DFT results

AuNi4In3 [P-6m2]
functional: PBE
density of states within about 0.2 eV of the Fermi level: 0.977 states/eV per atom
spin polarisation near the Fermi level: -52.92 %
largest spin moment on one atom: 0.629 μB